Calculated properties

Pr₂MgO₄ (space group I4/mmm, No. 139) by r2SCAN → formation energy from the elements -3.25 eV/atom